DFT results

compound; space group; theory; remark; result
MoTa3Zn8; P3m1; r²SCAN; -; "ε′(633 nm) -0.41; imaginary dielectric function ε2(633 nm) 22"
YMgPd5As2; P4/mmm; r²SCAN; -; "orbital-resolved DOS at EF for Y 4d (eV⁻¹ per Y atom) 0.36; orbital-resolved DOS at EF for Pd 4d (eV⁻¹ per Pd atom) 0.19; orbital-resolved DOS at EF for As 4s (eV⁻¹ per As atom) 0.043; orbital-resolved DOS at EF for As 4p (eV⁻¹ per As atom) 0.20"
CoGaRhO4; P4122; r2SCAN+U; -; "G-modulus 72.1 GPa; Young's modulus 193 GPa; lateral contraction ratio ν 0.34; density 6.53 g/cm^3; bulk modulus −V(∂P/∂V) 198 GPa; universal elastic anisotropy (AU) 0.30"
FeRh4Pt5; Pmmm; r²SCAN; -; "ρλ product along the least favorable axis 13.7 ×10⁻¹⁶ Ω m²; transport spin polarization Pt -1 %"
Bi2O6RhZn; R3; r²SCAN; -; D(EF) 0.23 per eV per atom
CmCrPo2O; C2/m; r²SCAN; -; "average Bader charge of Cm 1.86 e; average partial charge on chromium by Bader partitioning 1.01 e; average partial charge on polonium by Bader partitioning -0.76 e; average partial charge on oxygen by Bader partitioning -1.35 e"
Si2Ta3Zr; Fmm2; r²SCAN; -; volume 16.7 Å^3/atom
O7S3Si2Tm4; I41/amd; HSE; 4f levels left out; theoretical smallest direct band-gap energy Eg,dir 3.65 eV
IrMg2Sn; P63/mmc; r²SCAN; -; "orbital-resolved DOS at EF for Ir 5d (eV⁻¹ per Ir atom) 0.44; orbital-resolved DOS at EF for Sn 5s (eV⁻¹ per Sn atom) 0.036; orbital-resolved DOS at EF for Sn 5p (eV⁻¹ per Sn atom) 0.52"
YRu2; Fd-3m; r²SCAN; -; "CIE L* 88; redness (a*) 1; yellowness (b*) 1; C* value in CIELAB color space 2"
CaCsH4Rb; I4mm; r²SCAN; -; "main component Vzz of the EFG tensor at Cs -1.55 ×10²¹ V/m²; cesium electric field gradient (EFG) asymmetry parameter 0.00; modulus of the cesium nuclear quadrupole coupling e²Qq/h 0.129 MHz; highest nuclear quadrupole resonance frequency of cesium 0.028 MHz; main component Vzz of the EFG tensor at Rb -0.104 ×10²¹ V/m²; rubidium electric field gradient (EFG) asymmetry parameter 0.00"
O7P2Ta; Pa-3; r²SCAN; -; "electron DOS mass mde 2.3 mₑ; NC (300 K) 8.9e+19 cm^-3; CB1–CB2 separation within the CBM spin channel 0.00 eV; absolute energy difference between the majority- and minority-spin conduction band edges 0.36 eV; valence-band hole effective mass 6.5 mₑ; density of states effective mass of holes 12 mₑ"
Np2Pt2In; P4/mbm; r²SCAN; -; "orbital-resolved DOS at EF for Np 6d (eV⁻¹ per Np atom) 0.59; orbital-resolved DOS at EF for Np 5f (eV⁻¹ per Np atom) 0.50; orbital-resolved DOS at EF for Pt 5d (eV⁻¹ per Pt atom) 0.18; orbital-resolved DOS at EF for In 5s (eV⁻¹ per In atom) 0.045; orbital-resolved DOS at EF for In 5p (eV⁻¹ per In atom) 0.48"
BaTcF6; R-3; r²SCAN; -; "Curie point Tc 0.31 K; T_ord (mean field) 0.47 K; Curie–Weiss θ 0.47 K; energy span of the magnon dispersion 0.17 meV; quadratic spin-wave dispersion coefficient 0.23 meV Å²; exchange stiffness constant 0.00 pJ/m"
CuSe5Sr2Ti; Cmc21; r²SCAN; -; "plasma frequency 1.57 eV; square root of the mean-square Fermi velocity 2.22 ×10⁵ m/s; ρ·λ 46.6 ×10⁻¹⁶ Ω m²; min. plasma freq. 0.73 eV; highest plasma frequency ωp in any direction 2.28 eV; ρλ along the most favorable axis 23.4 ×10⁻¹⁶ Ω m²"
C14H34N12O12S4; P-1; r2SCAN+rVV10; -; "H–N nearest-neighbor distance 1.01 Å; C–H nearest-neighbor distance 1.08 Å; C–N nearest-neighbor distance 1.32 Å; nearest-neighbour C–C distance 1.39 Å; O–S nearest-neighbor distance 1.46 Å"
AsBrTe; P3m1; HSE; -; "theoretical smallest direct band-gap energy Eg,dir 1.49 eV; bandgap calculated with spin–orbit coupling (SOC) 1.20 eV; theoretical min. direct gap (incl. SOC) 1.29 eV"
Bi2LiO6Ru; P21/c; r²SCAN; -; "electron DOS mass mde 7.0 mₑ; NC (300 K) 4.6e+20 cm^-3; CB1–CB2 separation within the CBM spin channel 0.07 eV; valence-band hole effective mass 0.85 mₑ; density of states effective mass of holes 1.0 mₑ; effective density of states in the valence band at room temperature 2.6e+19 cm^-3"
LiO4PbTl; Imma; r2SCAN with spin–orbit coupling; -; "spin-orbit-induced spin splitting in the valence band 0.00 meV; valence-band linear Rashba/Dresselhaus spin-splitting coefficient 0.00 eV Å; conduction-electron spin splitting 0.00 meV; k-linear conduction-band spin-splitting coefficient 0.00 eV Å"
C8H24F6N2Tc; R-3; r2SCAN+rVV10; -; ΔEf -0.64 eV per atom
Cu2LiP2Y; P-3m1; r²SCAN; -; bulk modulus B0 94 GPa
FeF2·2H2O; C2/m; r2SCAN+U+rVV10 shifted to the HSE06 gap; -; "RI (long-wavelength limit) 1.51; ε∞ 2.27; n at 589 nm 1.52; Δn(λ → ∞) 0.054; birefringence at 589 nm 0.054; Abbe number 72"
CoO6Si2Zn; C2/c; r2SCAN+U; -; ΔEf -2.47 eV per atom
MgSnSr; P4/nmm; r²SCAN; -; "optical reflectivity R at 450 nm 54 %; optical reflectivity R at 550 nm 58 %; optical reflectivity R at 633 nm 51 %; optical reflectivity R at 650 nm 51 %"